Computed values

formula	space group	case	method	remark	result
rhombohedral Ti₄C₃O	R-3m, no. 166	neutral N at an interstitial site, 32-atom cell, from the pure elements	MACE-MPA-0 (machine-learned potential)	-	formation energy E_f 1.68 eV
MnFe2Pd2Ni7	P-4m2	Au substituting for Pd, 1 in 8	r2SCAN+rVV10	doubtful: it includes the strain energy of another functional's geometry	substitution energy 0.36 eV
tetragonal CaRhGa₃	I4mm, no. 107	-	DFT (LDA)	doubtful: it includes the strain energy of another functional's geometry	enthalpy of formation -0.57 eV atom⁻¹
monoclinic Ti₃Cu₂Al₄(010)	C2/m, no. 12	8.5 Å film	PET-MAD-S 1.6 (machine-learned potential)	-	γ_surf 1.76 J m⁻²
AuAlS2	C2/c	(001) surface, 11.7 Å film	DFT-HSE06	-	E_vac − E_VBM 6.19 eV
rhombohedral CdSnAsSb	R3m, no. 160	-	PET-OMat-S (machine-learned potential)	-	bulk modulus B0 37 GPa
tetragonal YVO₄	I4₁/amd, no. 141	Ge substituting for O, 1 in 24	DFT-r2SCAN	-	net μ_spin per cell 2 μB; largest on-site spin moment 0.699 μB
monoclinic Cd₆S₅Se	C2, no. 5	neutral S-site vacancy (site 1 of 3), 36-atom cell, from the pure elements	SG4	doubtful: it includes the strain energy of another functional's geometry	formation energy E_f 2.70 eV